{"formula": "Si(111) with a full layer of Br, one on each top Si atom", "case": "etch step (*Si)2SiBr2 + HBr(g) → (*Si)SiBr3 + *SiH (HBr breaking the Si-Si back bond; once the site has reacted with 1 HBr), 1.15 nm² cell", "xc": "HSE06-D3(BJ)//r²SCAN+rVV10", "remark": "not checked against measurements; includes the strain of a crowded layer; other bonds change too", "ΔE from the separated reactants to the product [eV]": -1.37}
{"formula": "CH3CH2CH2(ads) → CH3CHCH2(ads) + H(ads) on CoAl(110) with mixed Al/Co termination", "xc": "r²SCAN+rVV10//rev-vdW-DF2", "remark": "not checked against measurements; the slab's lower magnetic state isn't used", "reaction energy E_rxn, non-interacting separate adsorbates [eV]": -0.88}
{"formula": "bare (0001) face of cobalt", "case": "reaction MoCp2H2 → MoH(C5H5)2* + H* (MoCp2H2 = bis(cyclopentadienyl)dihydridomolybdenum), 0.84 nm² cell", "xc": "r²SCAN+rVV10", "remark": "not checked against measurements", "energy of the adsorbed products relative to the separated reactants, with surface annealing [eV]": -2.10}
{"formula": "*Ru(C2H5)Cl3 → *Ru(C2H4)Cl3 + *H over Ru(0001)", "xc": "r²SCAN+rVV10//rev-vdW-DF2", "remark": "this method puts whole depositions too far uphill", "reaction energy E_rxn, non-interacting separate adsorbates [eV]": -0.63}
{"formula": "(101) surface of α-cristobalite SiO2 with 4.9 Q³ silanols per nm²", "case": "reaction O-Zr(C5H5)(NMe2)2* + H → O-Zr(C5H5)(NMe2)(NMeCH2)* + H2 (hydrogen abstraction by a radical; following O-H* + ZrCp(NMe2)3 → O-Zr(C5H5)(NMe2)2* + HNMe2; the grafted Zr is bonded to one O of the surface), 1.63 nm² cell", "xc": "RPBE//r²SCAN+rVV10", "remark": "not checked against measurements", "E_rxn (non-interacting reactants to non-interacting products) [eV]": -0.80, "reaction energy from isolated reactants to adsorbed products (before desorption) [eV]": -0.78, "energy required to desorb the gaseous product [eV]": -0.01}
{"formula": "clean Si(001)-(2×1) apart from the reaction site", "case": "reaction BH2* → BH* + H* (decomposition of an adsorbed fragment; the group's H moves to a surface Si atom that is three or more bonds from its site, and its B atom bonds to a surface Ge atom that is bonded to its site) at the two atoms of one dimer (Ge-BH2 and Ge-H), 2.36 nm² cell", "xc": "HSE06-D3(BJ)//r²SCAN+rVV10", "remark": "not checked against measurements; the surface rearranged as it relaxed", "reaction energy for forming the product at the most favorable site found [eV]": -0.83}
{"formula": "step Al(N(CH3)2)L* → AlL* + N(CH3)2* (L = N,N'-dimethylacetamidinate) on Al/Ni-terminated NiAl(110)", "case": "Me-amd: N,N'-dimethylacetamidinate", "xc": "rev-vdW-DF2", "remark": "this method puts whole depositions too far uphill", "reaction energy E_rxn, non-interacting separate adsorbates [eV]": 0.89}
{"formula": "CH2C(CH)O* → CH2CO* + CH* on Ir(111)", "xc": "RPBE//rev-vdW-DF2", "remark": "not checked against measurements", "reaction energy E_rxn, non-interacting separate adsorbates [eV]": -0.53}
{"formula": "*CH3C(CH)OH → *CH2C(CH)OH + *H over Cu(111)", "xc": "rev-vdW-DF2", "remark": "not checked against measurements", "reaction energy E_rxn, non-interacting separate adsorbates [eV]": 0.63}
{"formula": "N loss from NH2N* to give NH2* and N* on N-terminated ε-TaN(10-11)", "xc": "RPBE//rev-vdW-DF2", "remark": "not checked against measurements", "reaction energy E_rxn, non-interacting separate adsorbates [eV]": -2.16}
{"formula": "monoclinic HfO2(-111) with hydroxyl coverages of 2.3 OH/nm² (terminal) and 2.3 OH/nm² (bridging)", "case": "reaction O-Hf(C5H5)(NMe2)2* + O → O-Hf(C5H5)(NMe2)(NMeCH2)* + OH (hydrogen abstraction by a radical; following O-H* + HfCp(NMe2)3 → O-Hf(C5H5)(NMe2)2* + HNMe2; the grafted Hf is bonded to two O of the surface), 1.31 nm² cell", "xc": "HSE06-D3(BJ)//r²SCAN+rVV10", "remark": "not checked against measurements", "reaction energy with both reactants and products at infinite separation [eV]": -0.76}
{"formula": "reaction Al(Me-amd)* → Al* + Me-amd* on Al/Rh-terminated RhAl(110)", "case": "Me-amd: N,N'-dimethylacetamidinate", "xc": "rev-vdW-DF2", "remark": "this method puts whole depositions too far uphill", "reaction energy E_rxn, non-interacting separate adsorbates [eV]": 0.95}
{"formula": "bare (001) face of TiSi2 in the C54 structure (Strukturbericht notation)", "case": "reaction RuO4 → Ru* + O* + O* + O* + O* (in which further bonds part too), 1.57 nm² cell", "xc": "optB88-vdW//r²SCAN+rVV10", "remark": "not checked against measurements; other bonds change too; the slab has a lower form", "energy of the adsorbed products relative to the separated reactants, with surface annealing [eV]": -11.94}
{"formula": "the reaction Si3H8* → SiH3SiH2SiH2* + H* on Ru/Si-terminated CsCl-type RuSi(110)", "xc": "optB88-vdW//rev-vdW-DF2", "remark": "not checked against measurements; an adsorbate has partly split", "reaction energy E_rxn, non-interacting separate adsorbates [eV]": 0.16}
{"formula": "reaction Al(MeCp)Cl* → AlCl* + (MeCp)* on Al/Sc-terminated Al3Sc(111)", "xc": "rev-vdW-DF2", "remark": "this method puts whole depositions too far uphill", "reaction energy E_rxn, non-interacting separate adsorbates [eV]": -0.55}
{"formula": "amorphous TiO2 film surface with an areal OH density of 4.1/nm²", "case": "reaction O-H* + HfCpCl3 → O-HfCl3* + CpH (HfCpCl3 = trichloro(cyclopentadienyl)hafnium), 1.46 nm² cell", "xc": "ωB97M-V//r²SCAN+rVV10", "remark": "not checked against measurements; one patch of a glass that a learned potential made", "reaction energy with the products still adsorbed, referenced to the separated reactants [eV]": -1.13, "reaction energy to the fully separated products, referenced to the separated reactants [eV]": -0.47, "gaseous product desorption energy [eV]": 0.66}
{"formula": "amorphous Al2O3 with 7.2 OH sites per square nanometer on which Ru(dmbd)(CO)3 has released CO to leave adsorbed Ru(dmbd)(CO)2", "case": "reaction Ru(dmbd)(CO)2* + H2 → RuH(CO)2(dmbd·H)*, 1.11 nm² cell", "xc": "rev-vdW-DF2//r²SCAN+rVV10", "remark": "not checked against measurements; one patch of a glass that a learned potential made; the slab has a lower form", "reaction energy with the products still adsorbed, referenced to the separated reactants [eV]": -0.05}
{"formula": "the reaction MoHCp(CO)3* + O* → MoHCp(CO)2* + CO2* on Mo(110)", "xc": "optB88-vdW//rev-vdW-DF2", "remark": "this method puts whole depositions too far uphill", "reaction energy E_rxn, non-interacting separate adsorbates [eV]": 0.91}
{"formula": "ring ligand loss from adsorbed Mo(cyclo[CCHCHCHCHCH])(C6H6) to give Mo(C6H6)* and cyclo[CCHCHCHCHCH]* on the Si termination of Mo3Si(110)", "xc": "RPBE//rev-vdW-DF2", "remark": "this method puts whole depositions too far uphill", "reaction energy E_rxn, non-interacting separate adsorbates [eV]": -0.43}
{"formula": "reaction CH3CCH(a) → CH2CCH(a) + H(a) on IrSi(011), Si termination, b < a < c axis convention", "xc": "RPBE//rev-vdW-DF2", "remark": "not checked against measurements", "reaction energy E_rxn, non-interacting separate adsorbates [eV]": 0.68}
{"formula": "clean TiN(100)", "case": "reaction Mo(NtBu)2(NMe2)2 → Mo(NtBu)2(NMe2)* + NMe2* (Mo(NtBu)2(NMe2)2 = bis(tert-butylimido)bis(dimethylamido)molybdenum) at a full inhibitor layer of ethanol (bound by EtOH → C2H5O* + ½ H2; 6.7 per nm²), less one molecule per cell,, 1.78 nm² cell", "xc": "r²SCAN+rVV10", "remark": "not checked against measurements; a product has no bond to the surface, and might desorb", "reaction energy with the products still adsorbed, referenced to the separated reactants [eV]": 0.38}
{"formula": "splitting of Al(CH3)2F* into Al(CH3)F* and CH3* on the Al3Ti(110) surface with aluminum as the outermost layer", "xc": "r²SCAN+rVV10//rev-vdW-DF2", "remark": "this method puts whole depositions too far uphill", "reaction energy E_rxn, non-interacting separate adsorbates [eV]": 0.09}
{"formula": "amorphous SiOₓ with x = 1.5 (modelled as Si44O66)", "case": "reaction Si-O + HF → Si-F + H-O of one molecule with one Si-O bond, at one 1.65 Å bond picked for a low transition state, with the attacked Si bonded to 3 O and 1 Si, and the leaving O to 2 Si at an angle of 136° to the bond", "xc": "r²SCAN+rVV10", "remark": "this method missed its lab check on reaction energies; the glass is a bond-switching model", "E(product) − E(empty glass) − E(free molecule) [eV]": -0.32}
{"formula": "step in which adsorbed MoCl4 and adsorbed SiH3 react to give adsorbed MoCl3 and adsorbed SiH3Cl on Si-terminated tetragonal MoSi2(112)", "xc": "r²SCAN+rVV10//rev-vdW-DF2", "remark": "this method puts whole depositions too far uphill", "reaction energy E_rxn, non-interacting separate adsorbates [eV]": -0.85}